formula & system & method & remark & result \\
\hline
gaseous YI2⁺ & singlet, cation of: yttrium diiodide & ωB97X-D3(BJ) & - & harmonic wave number ν̃ of vibration 1 of 3 in order of increasing energy 43 cm^-1; harmonic wave number ν̃ of vibration 2 of 3 in order of increasing energy 256 cm^-1; harmonic wave number ν̃ of vibration 3 of 3 in order of increasing energy 303 cm^-1 \\
a-Ta2O5 (4.7 OH/nm²) & reaction HfCpCl3 → Hf(C5H5)Cl2* + Cl* (HfCpCl3 = trichloro(cyclopentadienyl)hafnium), 1.27 nm² cell & rev-vdW-DF2//r2SCAN+rVV10 & r2SCAN+rVV10 missed its lab check on barriers; one patch of a glass that a learned potential made; the saddle may be that of another motion; the slab has a lower form & transition-state energy relative to the separated reactants -0.78 eV \\
substitutional H on an O site in amorphous indium zinc oxide (In/Zn = 1/5) & charge 0, with H bonded to Zn at 1.71 Å, Zn at 1.73 Å, and 2.61 Å from the nearest O & DFT (r2SCAN) & a learned potential made the glass & Bader charge on H -0.44 e \\
m-ZrO2 (010) slab in vacuum (P21/c, 6 cation layers) & with 2 × (O added as a peroxide) on each face per 27 Å² cell & one-shot HSE06 on r2SCAN+rVV10 orbitals and geometries & not checked against measurements & surface energy σ (mean of both faces, relative to the crystal and free O2 at 0 K) 1.55 J m-2; relative energy (references: bulk monoclinic P21/c and free O2, 0 K) 431.7 meV per cation; reaction energy per O added to the bare film as a peroxide from O2 (negative if favourable) 0.212 eV; shift in bulk-based ionization potential from the bare-slab value (averaged over both surfaces) 0.13 eV \\
a-Ga2O3 & Ga atom (bonded to 4 O; 3.03 Å from the defect) at an O vacancy (charge +2; the missing O was bonded to 3 Ga; nearest metals Ga at 1.7 Å, Ga at 2.0 Å, Ga at 2.0 Å, Ga at 3.0 Å and Ga at 3.5 Å) & LAK on r2SCAN geometries & such values missed their lab check; a learned potential made the glass; includes a lasting rearrangement of the glass & NQCC C_Q for Ga-71 20.1 MHz \\
interfacial Ti at coincident Mo(110)/3C-SiC(111) (Si-terminated) & one solute atom per 0.84 nm², matched at 6:5 surface cells, rotated by 19.5°, SiC strained by 2.3% and 0.2% & DFT (r2SCAN) & this method missed its lab check; an idealized interface, with no sites tried inside the SiC & change in ideal work of separation per segregant atom, Rice-Wang thermodynamic model, segregant on the Mo fracture surface (negative if embrittling) 0.06 eV; segregation-induced change in ideal work of fracture per unit area, solute ending up on the Mo fracture surface 0.01 J m-2 \\
H interstitial in amorphous In-Ga-Zn-O (In:Ga:Zn = 5:1:6) & mean over 4 sites with 2 Zn around the site & hybrid DFT (HSE06) & a learned potential made the glass; probably too shallow; leaves out levels buried in the valence band & occupied H single-particle level referenced to the conduction band edge, charge -1 -1.68 eV \\
amorphous In-Zn oxide (In:Zn = 1:3) & In atom (bonded to 6 O; 3.91 Å from the defect) at an O vacancy (charge +2; the missing O was bonded to 1 In and 4 Zn; nearest metals Zn at 2.0 Å, Zn at 2.0 Å, In at 2.3 Å, Zn at 2.8 Å and Zn at 2.9 Å) & LAK on r2SCAN geometries & such values missed their lab check, which had only other elements; a learned potential made the glass & ¹¹⁵In quadrupolar coupling constant C_Q -88 MHz \\
polar orthorhombic (Pca21) HfO2 with Y on 18.8% of the cation sites and compensating vacancies on 4.69% of the O sites & stress-free, one quasi-random Hf26Y6O61 cell & hybrid DFT (HSE06) & not checked against measurements; the polar phase is strongly distorted & Hill-averaged bulk modulus 203 GPa; modulus of rigidity (Hill average) 91 GPa \\
a single Cu adatom at a B step (with a triangular microfacet) of Au(111) & - & transition-state theory on r2SCAN+rVV10 & this method missed its lab check on barriers & terrace diffusion hop rate per path at 25 °C 4.3e+10 s⁻¹; terrace diffusion hop rate per path at 100 °C 9.8e+10 s⁻¹ \\
an isolated pair of neutral Sr and Pd atoms & lowest electronic state found, relative to the separate atoms & scalar-relativistic CCSD(T) & not checked against measurements; less sure, as one determinant describes the pair poorly & interaction potential at an internuclear distance of 0.7 Å 868.0 eV \\
initial complex of Ni(CH2CHCH2)2 with AlCl3 on the gas-phase ligand-exchange pathway to Ni(CH2CHCH2)Cl + Al(CH2CHCH2)Cl2 & singlet & r2SCAN-D4//ωB97X-D3(BJ) & not checked against measurements & relative enthalpy ΔH at 298 K (isolated reactants taken as zero) -72.9 kJ/mol \\
gas-phase dissociation SiMe(OSiH3)⁺ → Si(OSiH3)⁺ + CH3 & - & ωB97M-V//ωB97X-D3(BJ) & not checked against measurements & dissociation energy at 0 K 1.36 eV \\
bond scission of adsorbed SiHF3 that gives SiHF2* and F* on rhodium (211) & - & harmonic transition-state theory on optB88-vdW//rev-vdW-DF2 & the same calculation in rev-vdW-DF2 missed its lab check on barriers; it probably has a faster way to split; DFT didn't follow the whole path & log10 of the forward rate constant in s⁻¹ at 200 °C 5.0; log10 of the forward rate constant in s⁻¹ at 300 °C 6.2; log10 of the forward rate constant in s⁻¹ at 400 °C 7.0; log10 of the reverse rate constant in s⁻¹ at 300 °C, per site at unit coverages 7.7; base-10 logarithm of the reactive sticking coefficient at 300 °C -6.5 \\
reaction Al(CH3)* + H* → Al* + CH4* on Al-terminated θ-CuAl2(001) & - & optB88-vdW//rev-vdW-DF2 & the same calculation in rev-vdW-DF2 missed its lab check; a lower minimum lies just before the saddle & activation barrier with respect to the separately adsorbed reactants 1.45 eV \\
P(CH3)3 on the (111) surface of copper & - & optB88-vdW//rev-vdW-DF2 & the same calculation in rev-vdW-DF2 missed its lab check & surface binding energy of the adsorbate, Eb (negative if bound) -1.51 eV; energy of formation from CH4(g), PH3(g) and H2(g) -0.17 eV \\